First-principles data

Compound & Space group & System & Theory & net magnetization [μ_B/atom] \\
\hline
Ni2Cu3 & Immm & -1% biaxial strain in the (100) plane & DFT-r2SCAN & 0.2 \\